{"compound": "uncovered monoclinic HfO2 (-111)", "system": "etch step Cl2(g) → Cl (on 1 Hf and 1 O) + Cl (on 1 Hf) (Cl2 breaking its Cl-Cl bond), 1.31 nm² cell", "method": "r²SCAN+rVV10", "remark": "the saddle covers only a later part of the step", "Bader charge on the reacting Hf atom in the transition state [e]": 2.65, "Bader charge on the reacting O atom in the transition state [e]": -0.97}